{"formula": "substitutional Br at a site 4.1 Å below the Cu(111) surface", "xc": "r2SCAN+rVV10 on rescaled rev-vdW-DF2 geometries", "remark": "the same calculation in rev-vdW-DF2 missed its lab check on pure metals", "energy to replace one copper atom with bromine, referred to gaseous HBr less half a molecule of H₂ and to solid copper [eV]": 2.60}